Simulation summary

| compound | symmetry | case | method | remark | energy of substitution [eV] |
|---|---|---|---|---|---|
| NbSn5 | Pmma | Ti substituting for Nb, 1 in 4 | DFT (PBEsol) | - | -0.52 |
| Ta₂Si | I4/mcm | Au on the Si site (Au_Si), 1 out of 8 | LAK | doubtful: it includes the strain energy of another functional's geometry | 2.18 |
| V₅BGe₃ | P6₃/mcm | Cr on the vanadium site (Cr_V) (8-fold site), 1 out of 20 | r2SCAN meta-GGA | - | 1.03 |
| beta-KP₂SbSe₆ | - | Sr on the K site (Sr_K), 1 out of 4 | HSE06 hybrid DFT | doubtful: it includes the strain energy of another functional's geometry | -0.96 |
| stannite Cu₂HgSiTe₄ | I4̄2m | Sn on the Te site (Sn_Te), 1 out of 16 | DFT (PBEsol) | - | 1.21 |
| Cs₂VF₆ | Fm3̄m | Sb on the vanadium site (Sb_V), 1 out of 4 | r2SCAN meta-GGA | doubtful: the run may have ended in a false, metastable or unconverged electronic or spin state | 3.19 |
| BaAl₄O₇ | C2/c | Zn on the Al site (Zn_Al) (site 2 of 2), 1 out of 8 | r2SCAN+D3(BJ)-ATM | - | 6.66 |
| VRh3Ga2 | P4/mmm | Cd substituting for Ga, 1 in 8 | MACE-MPA-0 (machine-learned potential) | - | 1.31 |
| Ru5Sn7 | I4mm | In substituting for Sn (site 3 of 3), 1 in 21 | r2SCAN meta-GGA | - | 0.17 |
| monoclinic AlNbO₄ | - | Mn on the Nb site (Mn_Nb), 1 out of 6 | DFT (PBEsol) | doubtful: the cell isn't fully relaxed | 5.59 |
| Mg5Pd4Ni | P4/mmm | Fe substituting for Pd (next to 8 Mg, 1 Ni and 5 Pd), 1 in 16 | r2SCAN meta-GGA | - | 2.51 |
| In2GaAs2Sb | P-3m1 | Al substituting for Ga, 1 in 4 | MS-B86bl | doubtful: it includes the strain energy of another functional's geometry | -0.41 |
| 4Hb-TaS₂ | P6₃/mmc | N on the S site (N_S) (site 1 of 2), 1 out of 24 | HSE06+D3(BJ) | - | 1.08 |
| Pd₉AgSn₂ | P4/mmm | Cu on the Pd site (Cu_Pd) (site 2 of 4), 1 out of 18 | mBEEF | doubtful: it includes the strain energy of another functional's geometry | 0.15 |
| CaFe₆Ge₆ | P6/mmm | Pt on the Fe site (Pt_Fe), 1 out of 18 | HSE06 hybrid DFT | doubtful: it includes the strain energy of another functional's geometry | -1.43 |
| HfSnPtS6 | - | Bi substituting for Pt in a sheet, 1 in 4 | DFT (PBEsol) | - | 1.22 |
| La2Cu3GaGe4 | P-4m2 | In substituting for Ge (site 1 of 3), 1 in 16 | r2SCAN+SOC | - | 0.28 |
| HfTi₂GeO₈ | Pmm2 | N on the O site (N_O) (site 6 of 8), 1 out of 32 | SevenNet-0 (machine-learned potential) | - | 4.63 |
| RhPt₆Au | P4/mmm | Hg on the Au site (Hg_Au), 1 out of 4 | rMS-RPBEl | doubtful: it includes the strain energy of another functional's geometry | 0.08 |
| FeNbO₄ | C2/m | N on the O site (N_O) (site 2 of 4), 1 out of 24 | r2SCAN meta-GGA | not the ground state | 4.48 |
| Au₂Zn₂In | I4/mmm | Ge on the In site (Ge_In), 1 out of 5 | r2SCAN meta-GGA | - | 0.86 |
| güggenite (MgCu₂O₃) | - | Ir on the Mg site (Ir_Mg), 1 out of 8 | r2SCAN+D3(BJ)-ATM | doubtful: it includes the strain energy of another functional's geometry | 4.52 |
| TiW2NbO8 | Pmm2 | Ta substituting for W (site 2 of 2), 1 in 4 | TM | doubtful: it includes the strain energy of another functional's geometry | -3.07 |
| MgCdZn₂O₄ | P4̄2m | Bi on the Mg site (Bi_Mg), 1 out of 4 | r2SCAN meta-GGA | - | 5.00 |